Calculated properties

Al<sub>2</sub>InGaSe<sub>4</sub> [I222] was studied in GGA-PBEsol (remark: doubtful: the cell and its end members may not have kept one structure), where its energy of mixing from In3GaSe4 and Al3GaSe4 in the I-42m structure equals -63.50 meV/atom.